Simulation summary

N12 predicts that Cu substituting for Pb (site 3 of 3) in Pb3Sn2S4Se [C2] (1 in 15) has a computed energy of the lowest unoccupied state relative to the highest occupied state of 0.000 eV. ωB97X predicts that Cu$_2$CdGeTe$_4$ [I-42m] has a computed energy of the lowest unoccupied state relative to the highest occupied state of 4.564 eV. HSE predicts that a neutral vacant N site (site 3 of 8) in Y$_3$Sc$_4$InN$_8$ [R3m] (48-atom cell) has a computed energy of the lowest unoccupied state relative to the highest occupied state of 0.000 eV. GAM gives a substitutional In impurity at the Tl site in AgTl$_2$CrCl$_6$ [C2/m] (1 in 8) a computed energy of the lowest unoccupied state relative to the highest occupied state of 0.659 eV. DFT-LDA predicts that a substitutional Rh impurity at the Cu site (site 1 of 2) in enargite-type Cu$_3$PSe$_4$ (1 in 12) has a computed energy of the lowest unoccupied state relative to the highest occupied state of 0.000 eV. HSE predicts that a neutral vacant N site (site 2 of 7) in YSc$_5$InN$_7$ [R3m] (42-atom cell) has a computed energy of the lowest unoccupied state relative to the highest occupied state of 0.000 eV. GGA-PBEsol predicts that neutral antisite Ga on the In sublattice (site 4 of 4) in In$_4$GaBAs$_6$ [P1] (36-atom cell) has a computed energy of the lowest unoccupied state relative to the highest occupied state of 0.000 eV. HSE gives a neutral vacant vanadium site in CrVO4-type PVO$_4$ [Cmcm] (36-atom cell) (remark: not the ground state) a computed energy of the lowest unoccupied state relative to the highest occupied state of 2.092 eV, a total magnetic moment per cell of 7 Bohr magnetons and a max. atomic spin moment m$_s$ of 1.653 Bohr magnetons. DFT-LDA gives Bi substituting for Ca (9-fold site) in Ca3Mg2Cu2As4 [P-3m1] (1 in 9) a computed energy of the lowest unoccupied state relative to the highest occupied state of 0.000 eV. GGA-PBEsol predicts that a neutral Ga-on-As antisite in Ga4P2AsSb [Pm] (32-atom cell) has a computed energy of the lowest unoccupied state relative to the highest occupied state of 0.000 eV. DFT-LDA predicts that a neutral vacant Ag site (next to 3 Ag and 3 Te) in ordered Ag$_2$Se$_{0.25}$Te$_{0.75}$ [P1] (24-atom cell) has a computed energy of the lowest unoccupied state relative to the highest occupied state of 0.000 eV. HSE gives a substitutional N impurity at the O site (site 2 of 2) in ZnCr$_2$SnO$_6$ [R3] (1 in 24) a computed energy of the lowest unoccupied state relative to the highest occupied state of 1.744 eV, a total magnetic moment per cell of 23 Bohr magnetons and a max. atomic spin moment m$_s$ of 2.893 Bohr magnetons. HSE gives a substitutional Hf impurity at the Ca site (site 1 of 3) in Ca$_6$Si$_2$O [P2$_1$/c] (1 in 24) a computed energy of the lowest unoccupied state relative to the highest occupied state of 0.113 eV, a total magnetic moment per cell of 2 Bohr magnetons and a max. atomic spin moment m$_s$ of 0.257 Bohr magnetons. HSE predicts that In5AlAs2Sb4 [P1] has a computed energy of the lowest unoccupied state relative to the highest occupied state of 0.175 eV. SCAN+rVV10 predicts that Ga$_5$AlP$_2$Sb$_4$ [P3m1] has a computed energy of the lowest unoccupied state relative to the highest occupied state of 0.000 eV. GGA-PBEsol predicts that Te substituting for Sn in antiperovskite Ba3SnO [Pm-3m] (1 in 7) has a computed energy of the lowest unoccupied state relative to the highest occupied state of 0.000 eV.